Relaxed structures from a DFT study of a Si vacancy near the interface of SiO2 on relaxed Si0.5Ge0.5(001)

They can include metastable forms and reference structures, such as a clean host or a free molecule. Learned potentials proposed many of the starting structures, and made any amorphous part.

A periodic cell (Ge47H4O72Si88, charge -1, net moment 1 μB), relaxed in r2SCAN:
211
Lattice="11.1006 0 0 0 11.1006 0 0.0499 0.6202 30.3851" pbc="T T T"
O 10.372 5.499 0.2
O 10.939 0.307 0.343
O 5.37 9.08 0.399
Ge 1.664 7.256 0.533
O 3.535 10.891 0.462
Ge 6.627 1.09 0.572
Si 4.681 4.694 0.774
Si 9.907 10.224 0.836
Si 0.931 1.42 0.855
Si 6.608 6.176 0.86
Si 9.505 4.357 0.978
Si 5.871 8.236 1.732
Si 2.706 0.271 1.833
Si 2.83 5.671 1.922
Ge 5.575 2.822 1.996
Ge 0.066 8.497 1.958
Si 8.207 0.081 2.089
Ge 10.931 2.956 2.212
Si 8.156 5.443 2.474
Ge 4.236 7.128 3.233
Si 6.891 9.708 3.331
Si 1.542 9.832 3.276
Ge 4.123 1.452 3.377
Si 1.434 4.329 3.353
Ge 9.684 7.085 3.373
Ge 9.513 1.492 3.557
Si 6.883 3.929 3.743
Si 2.798 2.954 4.716
Si 2.881 8.514 4.698
Si 8.342 8.503 4.737
Ge 0.082 11.187 4.66
Ge 5.735 0.195 4.818
Ge 5.509 5.633 4.761
Ge 11.105 5.668 4.757
Ge 8.165 2.522 5.394
Si 4.192 9.914 6.039
Ge 1.423 1.559 6.098
Ge 1.43 7.148 6.064
Ge 6.99 7.072 6.11
Si 9.697 9.932 6.053
Si 4.083 4.343 6.152
Si 9.704 4.292 6.182
Si 8.35 0.438 7.202
Ge 5.63 2.985 7.41
Ge 5.588 8.577 7.444
Ge 0.087 3.019 7.534
Si 8.364 5.703 7.519
Si 2.762 5.756 7.512
Ge 0.013 8.587 7.487
Si 2.821 11.246 7.451
Si 7.008 10.079 8.692
Ge 4.175 1.6 8.822
Ge 9.712 1.595 8.836
Si 6.981 4.35 8.876
Si 1.456 4.39 8.912
Ge 4.177 7.163 8.85
Ge 9.696 7.163 8.87
Si 1.454 9.929 8.871
Si 8.324 8.667 10.149
Si 2.838 3.026 10.245
Si 8.37 3.002 10.244
Ge 5.569 5.739 10.245
Ge 5.597 11.303 10.221
Ge 11.098 5.725 10.27
Si 2.81 8.551 10.256
Ge 0.035 11.288 10.258
Ge 1.463 1.644 11.649
Si 4.17 4.381 11.646
Ge 1.445 7.114 11.642
Ge 6.976 7.214 11.587
Si 4.189 9.93 11.612
Si 9.687 9.928 11.599
Ge 7.015 1.616 11.654
Si 9.697 4.355 11.659
Ge 5.618 3.085 13.034
Si 8.315 5.751 12.976
Ge 11.07 8.524 12.956
Ge 5.546 8.56 13.047
Si 2.854 11.306 12.991
Si 8.374 11.281 13.03
Ge 0.042 3.049 13.082
Si 2.781 5.681 13.059
Si 1.397 9.922 14.237
Ge 4.265 1.623 14.398
Ge 9.715 1.615 14.443
Ge 9.711 7.05 14.387
Ge 4.085 7.13 14.438
Si 7.034 9.884 14.395
Si 1.459 4.357 14.548
Si 6.951 4.501 14.472
Si 2.623 8.553 15.703
Ge 0.087 11.25 15.75
Si 8.328 3.075 15.775
Si 8.386 8.498 15.759
Ge 5.719 11.28 15.791
Si 2.828 2.898 15.879
Ge 0.052 5.781 15.946
Ge 5.519 5.871 15.94
Ge 3.754 10.284 16.84
Si 10.194 9.445 16.941
Si 2.014 0.874 16.957
Si 7.14 1.599 17.136
Si 0.835 7.789 17.086
Si 4.228 4.288 17.229
Ge 9.818 4.191 17.308
Si 6.957 7.34 17.259
H 10.811 3.122 17.786
O 8.356 0.962 18.081
O 7.637 6.227 18.231
O 6.373 8.473 18.315
H 3.941 9.897 18.301
Si 5.495 2.656 18.393
O 3.293 5.092 18.369
O 9.797 9.879 18.491
O 1.831 0.758 18.623
O 1.048 7.675 18.743
O 4.334 1.567 18.814
Si 8.797 5.473 19.062
Si 8.899 11.025 19.195
O 0.879 5.195 19.5
Si 2.895 1.556 19.55
O 2.235 3.012 19.623
Si 2.365 4.592 19.602
O 9.834 6.609 19.613
O 6.16 3.125 19.801
Si 0.335 6.688 19.812
Si 6.544 9.102 19.797
O 7.58 10.338 19.848
O 9.825 0.681 20.313
O 5.096 9.619 20.345
O 8.098 4.786 20.368
Si 6.662 4.216 20.862
O 5.541 5.381 20.927
O 7.058 7.98 20.871
O 3.156 1.024 21.041
O 2.953 5.009 21.041
O 3.877 7.418 21.122
O 0.689 7.098 21.332
Si 4.167 5.897 21.587
Si 4.306 8.907 21.577
Si 10.398 11.396 21.787
O 3.004 9.73 22.034
O 9.927 9.867 21.995
O 0.901 11.423 22.036
Si 2.5 11.264 22.231
O 6.804 3.464 22.276
Si 6.826 7.962 22.479
O 5.408 8.718 22.776
O 9.727 1.249 22.895
Si 0.527 6.847 22.918
O 6.826 6.452 23.039
O 4.169 5.763 23.2
O 11.001 5.404 23.287
O 7.995 8.701 23.268
Si 9.542 9.083 23.343
O 10.578 7.888 23.534
O 3.04 0.643 23.678
O 1.937 7.018 23.676
Si 6.484 3.042 23.801
O 5.085 2.26 23.944
Si 9.205 1.94 24.256
O 7.595 1.977 24.282
O 9.733 3.44 24.251
Si 3.182 6.277 24.384
Si 10.076 4.965 24.543
Si 7.129 5.907 24.541
O 9.64 9.99 24.636
O 6.515 4.411 24.684
O 8.731 5.847 24.685
Si 3.992 1.39 24.761
O 2.726 5.006 25.255
O 3.929 7.339 25.337
O 9.718 1.222 25.611
O 3.07 2.434 25.568
O 6.51 6.954 25.615
O 4.673 11.485 25.848
O 10.866 5.104 25.937
Si 10.138 10.792 25.905
O 0.646 10.677 26.051
Si 3.135 3.858 26.311
Si 5.174 7.527 26.359
O 5.237 9.089 26.777
O 4.582 4.143 26.965
Si 4.486 10.489 27.137
O 9.462 10.155 27.229
O 2.894 10.247 27.318
O 2.128 3.829 27.548
Si 10.579 4.985 27.521
Si 1.43 10.879 27.461
O 4.974 6.638 27.696
O 1.397 1.344 27.798
O 9.073 5.481 27.861
O 10.775 3.445 28.03
Si 5.147 5.085 28.154
Si 1.152 2.833 28.343
O 6.69 4.631 28.304
O 0.537 5.963 28.267
Si 10.139 9.627 28.607
O 0.603 10.092 28.604
O 5.01 11.091 28.558
O 10.182 8.032 28.783
Si 7.968 5.293 29.031
Si 0.125 6.974 29.473
O 4.396 4.909 29.573
H 7.366 2.238 29.705
O 7.449 6.666 29.756
O 9.308 10.277 29.82
O 1.489 2.866 29.912
O 8.604 4.32 30.174
Si 5.056 11.179 30.212
H 2.732 8.87 30.364

A periodic cell (Ge47H4O72Si88), relaxed in r2SCAN:
211
Lattice="11.1006 0 0 0 11.1006 0 0.0499 0.6202 30.3851" pbc="T T T"
O 10.366 5.572 0.221
O 10.945 0.375 0.347
O 5.415 9.088 0.402
Ge 1.652 7.338 0.52
O 3.559 10.877 0.468
Ge 6.652 1.104 0.585
Si 0.952 1.473 0.836
Si 4.684 4.747 0.763
Si 6.642 6.184 0.906
Si 9.909 10.332 0.897
Si 9.532 4.392 0.97
Si 5.916 8.275 1.747
Si 2.69 0.275 1.797
Si 2.851 5.754 1.893
Ge 5.581 2.859 1.959
Ge 0.04 8.539 1.972
Si 8.265 0.305 2.213
Ge 10.999 3.032 2.201
Si 8.168 5.39 2.523
Ge 4.255 7.176 3.224
Ge 4.051 1.533 3.281
Si 1.492 4.408 3.32
Si 6.997 9.769 3.308
Si 1.493 9.893 3.283
Ge 9.685 7.086 3.374
Ge 9.565 1.852 3.776
Si 6.891 3.821 3.781
Ge 5.507 11.184 4.612
Ge 0.053 0.172 4.729
Si 2.79 2.988 4.713
Ge 5.515 5.624 4.747
Ge 0.061 5.708 4.737
Si 2.868 8.548 4.698
Si 8.364 8.509 4.753
Ge 6.951 1.783 5.691
Si 9.769 4.139 5.896
Ge 1.48 1.554 6.125
Ge 7.015 7.034 6.078
Ge 1.466 7.163 6.079
Si 4.188 9.872 6.105
Si 9.716 9.916 6.085
Si 4.081 4.355 6.152
Si 8.339 0.311 7.292
Ge 5.577 2.968 7.416
Si 8.401 5.551 7.352
Ge 0.07 3.004 7.47
Si 2.76 5.741 7.51
Ge 5.622 8.512 7.458
Ge 0.023 8.551 7.485
Si 2.833 11.226 7.49
Si 7.021 9.981 8.748
Ge 9.721 1.578 8.808
Si 7.016 4.305 8.817
Ge 9.701 7.047 8.786
Ge 4.189 1.55 8.855
Si 1.447 4.356 8.886
Ge 4.181 7.126 8.854
Si 1.455 9.889 8.881
Si 8.346 8.552 10.135
Si 2.834 2.993 10.23
Si 8.376 2.964 10.224
Ge 5.598 5.689 10.211
Ge 0.031 11.262 10.242
Ge 5.62 11.253 10.242
Ge 11.104 5.683 10.251
Si 2.819 8.517 10.26
Ge 1.467 1.606 11.639
Si 4.184 4.344 11.622
Si 9.705 4.316 11.644
Ge 1.448 7.075 11.63
Ge 6.988 7.149 11.586
Si 4.197 9.889 11.619
Si 9.698 9.865 11.569
Ge 7.034 1.583 11.651
Ge 11.081 8.487 12.949
Ge 5.625 3.05 13.022
Si 2.794 5.644 13.039
Si 8.327 5.701 12.975
Ge 5.56 8.514 13.04
Si 8.39 11.23 13.009
Si 2.86 11.273 12.986
Ge 0.049 3.012 13.071
Si 1.405 9.888 14.229
Ge 4.272 1.59 14.389
Ge 9.725 1.573 14.429
Ge 9.718 7.015 14.381
Ge 4.09 7.091 14.428
Si 7.044 9.849 14.384
Si 1.468 4.324 14.533
Si 6.957 4.463 14.467
Si 2.632 8.521 15.692
Ge 0.098 11.217 15.741
Si 8.338 3.038 15.762
Si 8.395 8.468 15.753
Ge 5.729 11.25 15.782
Si 2.836 2.868 15.867
Ge 0.063 5.75 15.936
Ge 5.526 5.839 15.93
Ge 3.763 10.253 16.829
Si 2.024 0.846 16.95
Si 10.2 9.419 16.939
Si 7.149 1.574 17.134
Si 0.842 7.761 17.077
Si 4.23 4.263 17.22
Ge 9.827 4.16 17.297
Si 6.96 7.315 17.252
H 10.821 3.089 17.769
O 8.372 0.943 18.068
O 7.638 6.191 18.209
O 3.288 5.08 18.341
O 6.382 8.449 18.306
H 3.953 9.863 18.289
Si 5.499 2.634 18.393
O 9.809 9.863 18.485
O 1.839 0.737 18.613
O 1.054 7.652 18.73
O 4.34 1.539 18.801
Si 8.799 5.448 19.049
Si 8.91 11.01 19.191
Si 2.901 1.542 19.54
O 0.879 5.178 19.492
O 2.247 3 19.594
Si 2.368 4.581 19.584
O 9.834 6.59 19.584
O 6.152 3.114 19.8
Si 0.334 6.671 19.802
Si 6.548 9.09 19.787
O 7.584 10.325 19.828
O 9.827 0.667 20.314
O 5.099 9.613 20.326
O 8.099 4.765 20.354
Si 6.657 4.213 20.855
O 5.545 5.386 20.906
O 7.066 7.977 20.866
O 3.158 1.026 21.036
O 2.962 5.003 21.018
O 3.871 7.42 21.098
O 0.672 7.096 21.32
Si 4.17 5.902 21.564
Si 4.303 8.907 21.561
Si 10.397 11.409 21.797
O 3.006 9.735 22.025
O 9.912 9.894 22.043
O 0.902 11.428 22.032
Si 2.5 11.267 22.227
O 6.792 3.474 22.276
Si 6.825 7.965 22.473
O 5.403 8.716 22.76
O 9.739 1.284 22.896
Si 0.516 6.857 22.908
O 6.824 6.454 23.03
O 4.17 5.776 23.178
O 10.987 5.416 23.281
O 7.984 8.705 23.276
Si 9.529 9.091 23.378
O 10.576 7.9 23.536
O 3.035 0.651 23.676
O 1.932 7.023 23.657
Si 6.478 3.055 23.802
O 5.083 2.265 23.953
O 7.599 1.999 24.281
Si 9.209 1.963 24.259
O 9.745 3.459 24.293
Si 3.183 6.292 24.36
Si 10.071 4.992 24.547
Si 7.119 5.92 24.536
O 6.502 4.425 24.685
O 8.719 5.861 24.693
O 9.609 9.954 24.705
Si 3.981 1.402 24.761
O 2.746 5.021 25.241
O 3.919 7.36 25.317
O 9.715 1.231 25.609
O 3.063 2.448 25.574
O 6.498 6.974 25.604
O 10.867 5.17 25.938
Si 10.11 10.805 25.941
O 4.647 11.497 25.86
O 0.618 10.672 26.102
Si 3.141 3.878 26.303
Si 5.159 7.547 26.341
O 5.203 9.104 26.785
O 4.585 4.146 26.979
Si 4.465 10.508 27.148
O 9.422 10.245 27.299
O 2.873 10.298 27.383
O 2.123 3.881 27.534
Si 10.576 5.062 27.517
Si 1.402 10.921 27.5
O 4.966 6.657 27.681
O 1.362 1.397 27.799
O 9.068 5.551 27.867
O 10.771 3.528 28.047
Si 5.148 5.111 28.145
Si 1.143 2.894 28.33
O 6.692 4.668 28.328
O 0.514 6.06 28.268
O 5.03 11.103 28.565
Si 10.097 9.724 28.676
O 0.568 10.173 28.672
O 10.133 8.126 28.85
Si 7.975 5.331 29.039
Si 0.095 7.055 29.48
O 4.399 4.957 29.575
H 7.405 2.258 29.73
O 7.468 6.69 29.803
O 1.497 2.926 29.903
O 9.27 10.375 29.906
O 8.633 4.352 30.171
Si 5.082 11.183 30.208
H 2.714 8.964 30.367

A periodic cell (Ge47H4O72Si88), relaxed in r2SCAN:
211
Lattice="11.1006 0 0 0 11.1006 0 0.0499 0.6202 30.3851" pbc="T T T"
O 10.433 5.445 0.199
O 10.929 0.323 0.356
O 5.337 9.109 0.401
O 3.502 10.921 0.442
Ge 1.657 7.269 0.516
Ge 6.607 1.1 0.551
Si 4.663 4.706 0.753
Si 6.592 6.196 0.83
Si 9.891 10.244 0.83
Si 0.888 1.454 0.889
Si 9.496 4.359 0.964
Si 5.842 8.249 1.714
Si 2.69 0.298 1.821
Si 2.803 5.671 1.909
Ge 0.054 8.504 1.946
Ge 5.564 2.837 1.973
Si 8.166 0.094 2.093
Ge 10.848 2.95 2.283
Si 8.158 5.489 2.436
Ge 4.195 7.154 3.201
Si 1.408 4.328 3.347
Si 6.872 9.702 3.325
Si 1.501 9.866 3.261
Ge 4.119 1.464 3.352
Ge 9.683 7.102 3.369
Ge 9.405 1.492 3.623
Si 6.874 3.986 3.677
Ge 0.047 0.108 4.693
Si 2.793 2.953 4.698
Ge 5.503 5.685 4.723
Si 2.855 8.534 4.69
Si 8.335 8.508 4.736
Ge 5.723 0.208 4.798
Ge 11.082 5.659 4.758
Ge 7.958 2.57 5.498
Ge 1.447 7.122 6.044
Si 4.199 9.913 6.024
Ge 1.431 1.566 6.097
Si 4.117 4.343 6.093
Ge 6.996 7.074 6.108
Si 9.717 9.89 6.069
Si 9.662 4.282 6.183
Si 8.407 0.308 7.337
Ge 5.74 3.034 7.343
Ge 5.591 8.57 7.438
Si 2.845 11.249 7.436
Ge 0.079 3.015 7.52
Si 2.799 5.735 7.505
Si 8.392 5.732 7.529
Ge 0.06 8.562 7.5
Si 7.017 10.011 8.743
Ge 4.271 1.581 8.754
Ge 4.193 7.153 8.845
Ge 9.748 1.588 8.86
Si 1.48 4.37 8.89
Si 7.036 4.367 8.884
Ge 9.737 7.159 8.885
Si 1.49 9.928 8.868
Si 2.9 3.014 10.198
Ge 5.581 5.732 10.246
Si 8.357 8.628 10.185
Ge 5.628 11.29 10.231
Si 8.397 2.993 10.259
Ge 0.037 5.707 10.271
Si 2.832 8.54 10.26
Ge 0.074 11.27 10.273
Ge 1.522 1.631 11.629
Si 4.192 4.366 11.64
Ge 1.469 7.104 11.645
Ge 7.004 7.182 11.603
Si 4.213 9.915 11.614
Si 9.713 9.917 11.61
Ge 7.04 1.607 11.661
Si 9.735 4.342 11.662
Ge 5.639 3.074 13.034
Si 8.348 5.728 12.984
Ge 5.572 8.545 13.05
Ge 11.093 8.508 12.967
Si 2.884 11.29 12.995
Si 8.4 11.272 13.037
Ge 0.086 3.033 13.071
Si 2.804 5.668 13.058
Si 1.421 9.911 14.239
Ge 4.288 1.61 14.398
Ge 9.75 1.604 14.44
Ge 9.731 7.036 14.399
Ge 4.108 7.116 14.438
Si 7.059 9.873 14.397
Si 1.481 4.347 14.549
Si 6.976 4.488 14.472
Si 2.645 8.54 15.703
Si 8.356 3.066 15.77
Si 8.401 8.486 15.767
Ge 0.109 11.236 15.752
Ge 5.741 11.271 15.791
Si 2.848 2.884 15.873
Ge 5.546 5.858 15.935
Ge 0.071 5.766 15.954
Ge 3.778 10.272 16.838
Si 10.208 9.435 16.948
Si 2.037 0.86 16.956
Si 7.16 1.595 17.133
Si 0.854 7.78 17.088
Si 4.246 4.277 17.215
Ge 9.834 4.177 17.318
Si 6.968 7.33 17.269
H 10.826 3.102 17.782
O 8.382 0.957 18.061
O 7.65 6.21 18.226
O 3.312 5.103 18.334
O 6.375 8.454 18.323
H 3.967 9.884 18.297
Si 5.507 2.65 18.393
O 9.803 9.872 18.492
O 1.855 0.743 18.619
O 1.063 7.669 18.742
O 4.362 1.546 18.814
Si 8.805 5.462 19.07
Si 8.902 11.021 19.19
Si 2.916 1.552 19.544
O 0.893 5.181 19.453
O 2.268 3.013 19.567
Si 2.385 4.594 19.566
O 9.848 6.597 19.603
O 6.151 3.155 19.793
Si 0.351 6.667 19.8
Si 6.536 9.108 19.8
O 7.566 10.349 19.82
O 9.812 0.677 20.315
O 5.083 9.622 20.334
O 8.099 4.788 20.378
Si 6.649 4.24 20.863
O 5.546 5.421 20.925
O 7.062 8.012 20.892
O 3.148 1.047 21.047
O 2.967 5.009 21.005
O 3.856 7.434 21.13
O 0.715 7.042 21.323
Si 4.158 5.913 21.579
Si 4.287 8.926 21.575
Si 10.379 11.388 21.79
O 2.982 9.751 22.021
O 9.947 9.845 21.983
O 0.88 11.456 22.034
Si 2.477 11.284 22.228
O 6.757 3.484 22.277
Si 6.815 8.012 22.5
O 5.386 8.753 22.777
O 9.665 1.206 22.903
Si 0.502 6.787 22.902
O 6.82 6.5 23.055
O 4.136 5.76 23.19
O 10.995 5.334 23.272
O 7.969 8.781 23.293
Si 9.544 9.061 23.328
O 10.488 7.788 23.459
O 3.005 0.654 23.681
O 1.889 6.997 23.697
Si 6.429 3.067 23.801
O 5.023 2.3 23.962
Si 9.138 1.912 24.254
O 7.531 1.99 24.269
O 9.714 3.394 24.274
Si 3.156 6.269 24.383
Si 10.057 4.925 24.53
Si 7.115 5.921 24.544
O 9.779 9.919 24.635
O 6.47 4.437 24.681
O 8.715 5.811 24.678
Si 3.947 1.401 24.77
O 2.715 5 25.269
O 3.916 7.336 25.323
O 9.598 1.167 25.612
O 3.016 2.42 25.605
O 6.508 6.967 25.629
O 4.637 11.486 25.844
O 10.854 5.09 25.92
Si 10.13 10.778 25.913
O 0.634 10.794 26.111
Si 3.111 3.853 26.328
Si 5.154 7.531 26.35
O 5.201 9.091 26.783
O 4.57 4.123 26.966
Si 4.457 10.496 27.133
O 9.451 10.105 27.222
O 2.869 10.265 27.357
Si 10.568 4.999 27.501
Si 1.416 10.918 27.524
O 2.129 3.848 27.59
O 4.948 6.634 27.684
O 1.419 1.363 27.948
O 9.063 5.496 27.852
O 10.766 3.468 28.039
Si 5.13 5.084 28.138
O 0.521 6.001 28.227
O 6.674 4.636 28.302
Si 1.14 2.877 28.398
O 5 11.109 28.549
Si 10.111 9.624 28.62
O 0.574 10.087 28.63
O 10.139 8.035 28.853
Si 7.953 5.306 29.012
Si 0.12 6.972 29.465
O 4.378 4.916 29.563
H 7.372 2.244 29.7
O 7.437 6.684 29.735
O 9.279 10.312 29.82
O 1.413 2.971 29.985
O 8.585 4.338 30.166
Si 5.025 11.201 30.194
H 2.733 8.887 30.372

A periodic cell (Ge47H4O72Si88, charge +1, net moment 1 μB), relaxed in r2SCAN:
211
Lattice="11.1006 0 0 0 11.1006 0 0.0499 0.6202 30.3851" pbc="T T T"
O 10.446 5.454 0.191
O 10.934 0.336 0.351
O 5.335 9.134 0.406
O 3.503 10.938 0.436
Ge 6.61 1.111 0.532
Ge 1.657 7.278 0.492
Si 4.656 4.725 0.728
Si 6.591 6.212 0.8
Si 9.899 10.252 0.812
Si 0.885 1.474 0.878
Si 9.497 4.378 0.95
Si 5.821 8.247 1.699
Si 2.68 0.3 1.805
Ge 5.602 2.877 1.936
Si 2.8 5.685 1.893
Ge 0.065 8.517 1.929
Si 8.186 0.123 2.067
Ge 10.846 2.964 2.271
Si 8.162 5.528 2.41
Ge 4.187 7.159 3.199
Ge 4.093 1.557 3.288
Si 1.407 4.338 3.335
Si 6.943 9.681 3.281
Si 1.501 9.877 3.263
Ge 9.694 7.12 3.357
Ge 9.412 1.504 3.621
Si 6.884 4.033 3.653
Ge 5.496 11.118 4.582
Ge 0.041 0.114 4.691
Si 2.781 2.976 4.711
Ge 5.497 5.694 4.71
Ge 11.079 5.663 4.743
Si 2.838 8.525 4.68
Si 8.353 8.503 4.756
Ge 7.983 2.655 5.422
Ge 1.429 1.563 6.094
Si 4.129 4.348 6.095
Ge 1.446 7.107 6.054
Ge 6.992 7.068 6.104
Si 4.159 9.87 6.094
Si 9.733 9.885 6.083
Si 9.667 4.293 6.198
Ge 5.743 3.024 7.347
Si 8.442 0.237 7.425
Si 2.831 0.162 7.462
Ge 0.081 3.005 7.523
Si 2.806 5.724 7.514
Si 8.384 5.733 7.536
Ge 0.069 8.548 7.516
Ge 5.607 8.549 7.466
Ge 4.28 1.575 8.77
Si 7.018 9.982 8.79
Ge 9.758 1.588 8.883
Si 1.479 4.364 8.896
Si 7.041 4.354 8.888
Ge 4.189 7.141 8.86
Ge 9.742 7.147 8.898
Si 1.488 9.919 8.883
Si 2.898 3.008 10.208
Si 8.365 8.599 10.217
Si 8.397 2.987 10.275
Ge 0.041 5.696 10.284
Ge 5.581 5.718 10.256
Si 2.835 8.533 10.275
Ge 0.081 11.258 10.295
Ge 5.63 11.283 10.254
Ge 1.526 1.624 11.644
Si 4.191 4.357 11.65
Ge 7.003 7.161 11.622
Si 4.213 9.905 11.629
Si 9.715 9.906 11.628
Ge 7.042 1.601 11.678
Si 9.739 4.333 11.675
Ge 1.47 7.097 11.657
Ge 5.637 3.067 13.047
Si 8.351 5.714 13.001
Ge 11.096 8.498 12.984
Si 2.886 11.281 13.008
Ge 0.089 3.024 13.085
Si 2.805 5.661 13.07
Ge 5.573 8.533 13.062
Si 8.403 11.265 13.051
Si 1.423 9.905 14.251
Ge 4.288 1.602 14.409
Ge 9.731 7.025 14.412
Ge 4.109 7.107 14.45
Si 7.06 9.864 14.406
Ge 9.752 1.596 14.454
Si 6.975 4.48 14.485
Si 1.484 4.34 14.56
Si 2.649 8.534 15.712
Si 8.359 3.061 15.78
Si 8.402 8.478 15.775
Ge 0.11 11.228 15.762
Ge 5.741 11.262 15.799
Si 2.85 2.876 15.882
Ge 5.547 5.851 15.947
Ge 0.072 5.755 15.966
Ge 3.78 10.265 16.848
Si 2.038 0.854 16.965
Si 10.209 9.427 16.955
Si 7.161 1.589 17.139
Si 0.857 7.774 17.094
Si 4.248 4.27 17.225
Ge 9.836 4.168 17.333
Si 6.968 7.326 17.28
H 10.829 3.089 17.785
O 8.391 0.946 18.049
O 7.651 6.198 18.224
O 3.308 5.103 18.33
O 6.376 8.45 18.328
H 3.972 9.876 18.306
Si 5.509 2.642 18.404
O 9.801 9.861 18.494
O 1.856 0.739 18.622
O 1.067 7.667 18.742
O 4.361 1.54 18.819
Si 8.805 5.46 19.08
Si 8.903 11.017 19.19
O 0.891 5.18 19.451
Si 2.914 1.55 19.55
O 2.269 3.013 19.559
Si 2.383 4.594 19.568
O 9.85 6.6 19.598
O 6.162 3.15 19.796
Si 0.352 6.667 19.803
Si 6.535 9.11 19.806
O 7.561 10.354 19.813
O 9.816 0.677 20.306
O 5.081 9.623 20.335
O 8.102 4.788 20.385
Si 6.651 4.239 20.869
O 5.546 5.418 20.92
O 7.068 8.02 20.899
O 2.967 5.01 21.003
O 3.142 1.048 21.052
O 3.86 7.434 21.128
O 0.718 7.046 21.322
Si 4.16 5.913 21.578
Si 4.286 8.926 21.577
Si 10.373 11.385 21.786
O 2.98 9.751 22.021
O 9.933 9.844 21.973
O 0.874 11.449 22.035
Si 2.471 11.28 22.23
O 6.755 3.486 22.282
Si 6.816 8.017 22.507
O 5.385 8.756 22.78
O 9.654 1.205 22.892
Si 0.504 6.793 22.901
O 6.818 6.502 23.056
O 4.138 5.759 23.188
O 11 5.339 23.269
O 7.968 8.782 23.306
Si 9.543 9.065 23.325
O 10.49 7.795 23.457
O 2.998 0.656 23.681
O 1.892 7.005 23.694
Si 6.426 3.069 23.806
O 5.014 2.313 23.966
Si 9.128 1.916 24.241
O 9.689 3.404 24.243
O 7.521 1.981 24.271
Si 3.158 6.274 24.377
Si 10.053 4.925 24.516
Si 7.12 5.924 24.543
O 9.795 9.933 24.625
O 6.48 4.439 24.686
O 8.721 5.825 24.68
Si 3.939 1.407 24.765
O 2.712 5.007 25.265
O 3.919 7.339 25.319
O 9.606 1.184 25.602
O 3.004 2.419 25.606
O 6.512 6.969 25.632
O 4.631 11.491 25.84
O 10.851 5.063 25.911
Si 10.137 10.795 25.901
O 0.64 10.812 26.114
Si 3.107 3.857 26.318
Si 5.157 7.536 26.343
O 5.203 9.096 26.783
O 4.567 4.123 26.958
Si 4.456 10.499 27.122
O 9.453 10.121 27.212
O 2.871 10.267 27.369
Si 10.568 4.993 27.489
Si 1.419 10.925 27.525
O 2.129 3.858 27.586
O 4.948 6.641 27.681
O 9.064 5.495 27.844
O 1.429 1.366 27.97
O 10.768 3.472 28.055
Si 5.123 5.089 28.121
O 0.516 6.008 28.209
O 6.665 4.638 28.307
Si 1.147 2.885 28.396
O 5.003 11.117 28.541
Si 10.11 9.632 28.603
O 0.574 10.09 28.63
O 10.131 8.043 28.847
Si 7.949 5.315 28.996
Si 0.116 6.979 29.441
O 4.367 4.924 29.551
H 7.389 2.253 29.689
O 7.437 6.701 29.714
O 9.28 10.318 29.812
O 1.427 2.99 29.987
O 8.576 4.357 30.167
Si 5.022 11.216 30.176
H 2.742 8.897 30.37
